First-principles data

[TASK] near-interfacial V_O defect containing 2 added H atoms, a-Al2O3 on a-InGa3Zn2O8, 0.4 Å into the amorphous Al2O3 from interface 2 (remark: one site in one model; shallow levels aren't counted; the passivant doesn't stay bonded at the defect; includes a wider rearrangement of the stack): stable charge state at the a-InGa3Zn2O8 VBM = 4 e, stable charge state at the CBM of amorphous InGa3Zn2O8 = 0.00 e
[HISS] V_GaH_2 near the interface of amorphous HfO2 on amorphous InGa3Zn2O8, 3.0 Å into the amorphous InGa3Zn2O8 from interface 1 (remark: one site in one model; shallow levels aren't counted; the passivant doesn't stay bonded at the defect; includes a wider rearrangement of the stack): stable charge state at the a-InGa3Zn2O8 VBM = 2 e, stable charge state at the CBM of amorphous InGa3Zn2O8 = -1 e